Calculations on the O_i defect in monoclinic ZrO2 (net spin 1 μB at charge +1 and 0 μB at charge 0) with HISS (remark: one charge is never the lowest (negative U); one vibration describes it poorly; such barriers missed their lab check, and real ones can be far lower) yield a Marcus barrier for electron capture in charge state +1 of 1.28 eV.

Calculations on the reaction H2O → OH* + H* (dissociative adsorption) on clean cobalt (0001) surface (0.84 nm² cell) with transition-state theory on r2SCAN+rVV10 (remark: this method missed its lab check on barriers) yield a log k (base 10, s⁻¹) referenced to the adsorbed state, T = 300 °C of 7.5 and a log k (base 10, s⁻¹) referenced to the adsorbed state, T = 400 °C of 8.3.

With r2SCAN+rVV10, we obtain for the etch step (*F)(*NH)AlF2 → the surface without it + AlF3(g) (AlF3 leaving; once the site has reacted with 3 HF) on clean (10-10) facet of AlN (0.93 nm² cell) (remark: not checked against measurements) a desorption energy of the gas-phase product of 4.11 eV.

With r2SCAN meta-GGA, we obtain for the metal atom (of those within 4 Å) whose 1s level changes most at an O vacancy (charge +2) in amorphous indium zinc oxide with an atomic In:Zn ratio of 1:1 (remark: such values missed their lab check; a learned potential made the glass; some sites include a lasting rearrangement of the glass) an arithmetic mean of the unsigned ⁶⁷Zn quadrupole couplings C_Q (eQV_zz/h) at 17 such zinc sites of 39.3 MHz, a minimum magnitude of the ⁶⁷Zn quadrupolar coupling constant C_Q over 17 sites where that atom is Zn of 10.1 MHz, a maximum magnitude of the ⁶⁷Zn quadrupolar coupling constant C_Q over 17 sites where that atom is Zn of 55.2 MHz, a 1σ dispersion in the magnitude of C_Q (e²qQ/h) for ⁶⁷Zn over 17 zinc sites of 15.7 MHz, a ⁶⁷Zn quadrupole coupling constant magnitude C_Q averaged over the 7 sites where the ⁶⁷Zn bonds to 3 O of 53.4 MHz and a ⁶⁷Zn quadrupole coupling constant magnitude C_Q averaged over the 10 sites where the ⁶⁷Zn bonds to 4 O of 29.5 MHz.

With HSE06 hybrid DFT, we obtain for interstitial O near the a-HfO2/a-Al2O3 interface (0.9 Å into the amorphous Al2O3 from interface 2, bonded to 2 O at charge +2, bonded to 2 Al + 2 Hf at charge -2) (remark: one site in one model; the defect moves or rebonds away from this site; not converged with the cell's size; its depth differs with its charge; this method missed its lab check) an effective correlation energy U_eff at charge state +1 of -0.69 eV.

Calculations on PH3 adsorbed on F-bearing α-quartz SiO2(0001) (9.7 F per nm²) (coverage 0.70 per nm², intact) with HSE06-D3//r2SCAN+rVV10 (remark: not checked against measurements) yield an E_ads (negative for stable adsorption) of -0.22 eV.

Calculations on the Vac_In–Mo_In pair in bixbyite In2O3 (charge 0, on the In site with 6 O at 2.18 Å and the In site with 6 O at 2.13 to 2.23 Å, atom: O with 1 Mo at 1.78 Å and 1 In at 2.29 Å, 1.8 Å from the defect) with r2SCAN meta-GGA yield a QTAIM atomic charge of O in the ground state of -1.01 e and a Bader charge difference Δq of O (defective minus pristine crystal) of 0.28 e.

With PBEsol on HSE06 geometries, we obtain for a vacancy of O next to interstitial H in ZrSiO4 [I41/amd] (charge 0, spin 1/2, about Cs symmetry, nucleus: Zr with 7 O at 2.09 to 2.30 Å and 1 H at 2.36 Å, 3.76 Å from the atom with the most spin) (remark: not checked against measurements; this charge is never the stable one) a quadrupolar coupling constant of ⁹¹Zr of -37.8 MHz.